Calculated properties

We ran r²SCAN+rVV10 on NbSnS2Se2 (space group P3m1, no. 156) and found that its N(E) within ~0.2 eV of EF is 0.529 states/eV per atom.
We ran DFT (PBE) on ScInGe (space group F-43m, no. 216) and found that its N(E) within ~0.2 eV of EF is 0.989 states/eV per atom and its Fermi velocity averaged over the Fermi surface is 4.173 10⁵ m/s.